Calculated properties

SevenNet-0 (machine-learned potential) run on W2MoSi6 (space group Immm), (001) facet, film thickness 14.5 Å finished: surface energy = 1.92 J/m^2
AM05 run on HgZnS2 (space group P3m1), (11-20) facet, film thickness 3.9 Å (remark: doubtful: it includes the strain energy of another functional's geometry) finished: surface energy = 0.23 J/m^2
LDA run on LiCoAs (space group P4/nmm), (001) facet, film thickness 18.2 Å (remark: doubtful: it includes the strain energy of another functional's geometry) finished: surface energy = 0.62 J/m^2
PBEsol run on rutile-type calcium bromide, (001) facet, film thickness 6.6 Å finished: surface energy = 0.44 J/m^2
r2SCAN+SOC run on TaRe (space group Cmmm), (100) facet, film thickness 11.0 Å (remark: doubtful: it includes the strain energy of another functional's geometry) finished: surface energy = 3.76 J/m^2
PET-OMAD-S+D3(BJ) (machine-learned potential) run on MgZnTe2 (space group P3m1), (11-20) surface, 6.7 Å film finished: surface energy = 0.52 J/m^2
PET-OMat-S (machine-learned potential) run on Ti2Ga (space group P63/mmc), (10-10) surface, 3.9 Å film finished: surface energy = 1.97 J/m^2
SevenNet-l3i5 (machine-learned potential) run on C54 TiSi2 (space group Fddd), (001) surface, 10.6 Å film finished: surface energy = 1.65 J/m^2
r2SCAN+rVV10 run on Hf3C2N (space group C2/m), (100) facet, film thickness 20.5 Å (remark: doubtful: it includes the strain energy of another functional's geometry) finished: surface energy = 1.98 J/m^2
PBE run on Si3CGe2 (space group Imm2), (100) surface, 5.5 Å film finished: surface energy = 1.06 J/m^2
r2SCAN+rVV10 run on zinc-blende aluminum phosphide, (110) facet, film thickness 5.8 Å finished: surface energy = 1.23 J/m^2
r2SCAN run on vacancy-ordered double perovskite rubidium hexachloropalladate, (111) facet, film thickness 11.4 Å finished: surface energy = 0.10 J/m^2
MACE-MPA-0 (machine-learned potential) run on rock-salt LuBi (space group Fm-3m), (001) surface, 12.3 Å film finished: surface energy = 0.42 J/m^2
AM05 run on hafnium oxide (space group P4_2/nmc), (100) facet, film thickness 3.6 Å (remark: doubtful: it includes the strain energy of another functional's geometry) finished: surface energy = 0.96 J/m^2
r2SCAN run on MgZnO2 (space group R-3m), (10-10) facet, film thickness 4.3 Å finished: surface energy = 2.13 J/m^2
PBEsol run on YInAl2N4 (space group R3m), (11-20) facet, film thickness 6.3 Å finished: surface energy = 1.71 J/m^2
PBE run on tetragonal silver gallium sulfide, (110) facet, film thickness 6.0 Å (remark: doubtful: it includes the strain energy of another functional's geometry) finished: surface energy = 0.34 J/m^2
RPBE run on FeCoNi (space group Imm2), (100) facet, film thickness 3.7 Å (remark: doubtful: it includes the strain energy of another functional's geometry) finished: surface energy = 2.36 J/m^2
vdW-DF-cx run on HfZrN2 (space group P-6m2), (11-20) facet, film thickness 6.3 Å (remark: doubtful: it includes the strain energy of another functional's geometry) finished: surface energy = 3.10 J/m^2
WC run on monoclinic zirconia, (010) facet, film thickness 7.8 Å (remark: doubtful: it includes the strain energy of another functional's geometry) finished: surface energy = 2.62 J/m^2; vs experiment: ZrO2 (monoclinic, P21/c): mean surface energy 1.9 J/m² (surface enthalpy, derived from calorimetric data)
LDA run on CoFe (space group Cmmm), (010) facet, film thickness 8.0 Å (remark: doubtful: it includes the strain energy of another functional's geometry) finished: surface energy = 2.84 J/m^2
PET-OMat-S (machine-learned potential) run on NiCuAl2 (space group Imm2), (100) facet, film thickness 6.9 Å finished: surface energy = 1.48 J/m^2
PBE run on Sc4O3Se2S (space group C2), (100) surface, 17.5 Å film (remark: doubtful: the cells may differ in a second way, such as a distortion that only some of them made, so their differences needn't come from the stated change) finished: surface energy = -0.33 J/m^2
PBEsol run on CaF2-type cobalt disilicide, (111) facet, film thickness 15.3 Å finished: surface energy = 1.71 J/m^2